Compound, Case, Functional, Remark, Result
"hydroxylated monoclinic ZrO2(-111), with 4.5 bridging OH per nm²", "gain peak (mostly the antisymmetric C-H stretch of CH3 bonded to Si) in the infrared difference spectrum (after less before, reacting groups only, field normal to the surface, 20 cm-1 line width) of the step O-H* + SiMe3(NMe2) → O-SiMe3* + HNMe2, 1.3 nm² cell", r²SCAN+rVV10, not checked against measurements; the product may have lower forms, "increase in IIR per cell, reported as one line of the same peak amplitude 17 km/mol"
an O vacancy near the interface of HfO2/SiO2 on Si0.75Ge0.25(001) strained to Si, "2.6 Å into the amorphous SiO2 from interface 1, the upper (001) face of Si0.75Ge0.25 against SiO2, total charge 0, reaction: among the atoms of Si-Si + H2, a step that breaks H-H and forms Hf-O, Si-H and Si-H", HSE, one path at one site in one model; a more direct path may be much lower; the reactants have a lower arrangement; not checked against measurements, Ea (forward) 1.49 eV
gas-phase dissociative ionization e⁻ + Mo(iPrCp)H2 → Mo(iPrCp)H⁺ + H + 2 e⁻, -, B2GP-PLYP-D3(BJ)//ωB97X-D3(BJ), not checked against measurements; a ground state's spin is unsure, thermochemical onset at 0 K 8.76 eV
"a rearranged form of bare β-Ga2O3(010), after adsorbing 20.4 H per nm²", 1.37 nm² cell, r²SCAN+rVV10, "a rebuilt layer, which a real surface needn't reach", broken backbonds per supercell 22
single gas-phase pair of neutral P and Bi atoms, "lowest electronic state found, relative to the separate atoms", scalar-relativistic PBE0, "not checked against measurements; lacks spin-orbit coupling, which matters here", interaction energy ΔE_int at 1.6 Å 10.47 eV; interaction energy ΔE_int at 1.8 Å 1.730 eV; interaction energy ΔE_int at 2 Å -1.921 eV; interaction energy ΔE_int at 2.2 Å -3.002 eV
the aqueous cleavage of the Ta-O bond of TaO(OH)2-OTaO(OH)2 (a cluster model of Ta2O5) by H2PO4⁻, "3 further explicit waters, etchant at 1 mol/L, a path on which the metal first binds the new group", PBE0-D3(BJ)/SMD//B3LYP-D4, "this method missed its lab check; in ωB97M-V/SMD it lies below a neighboring minimum, so is no barrier from that side; includes the metal's uptake of water; the metal may hold too few waters; forms with a further bridge, which can be much lower, were left out", "G_rel of the 3rd TS (Ta-O bond-breaking step, T = 25 °C, zero at isolated reactants) -35.6 kJ mol⁻¹"
single gas-phase pair of neutral Fe and Bi atoms, "lowest electronic state found, the interaction energy over the bare nuclei's repulsion", scalar-relativistic r²SCAN, not checked against measurements, Coulomb screening function at an internuclear distance of 0.8 Å 0.0126; Coulomb screening function at an internuclear distance of 0.9 Å 0.00883
a-In–Ga–Zn–O with cation ratio In:Ga:Zn = 5:1:6, "O atom (neighbours Ga at 1.85 Å (which has 4 O), Zn at 2.03 Å (4 O), In at 2.13 Å (5 O); 3.26 Å from the defect) at an O vacancy (charge +2; the missing O was bonded to 3 In; nearest metals In at 2.3 Å, In at 2.5 Å, In at 3.0 Å, In at 3.2 Å and In at 3.3 Å)", r²SCAN with a full core hole, such values missed their lab check; a learned potential made the glass; includes a lasting rearrangement of the glass, "O K-edge onset energy relative to that of the same atom in the defect-free cell -0.57 eV; O K-edge XANES centroid shift (same atom, with defect minus without) 0.20 eV"